DFT results

## (101) surface of α-cristobalite SiO2 with a single-silanol density of 4.9 nm⁻², C atom (in C4H12NSi; bonded to 3 H and C; one of 2 alike) of the adsorbed product of the step O-H* + SiH2(NEt2)2 → O-SiH2(NEt2)* + HNEt2, surface concentration Γ = 0.61 nm⁻²
PBEsol ΔSCF on r2SCAN+rVV10 geometries results
remark: not checked against measurements; the product may have lower forms
core-level C 1s binding-energy shift (relative to C bonded to 3 H and C in gaseous SiH2(NEt2)2): 0.13 eV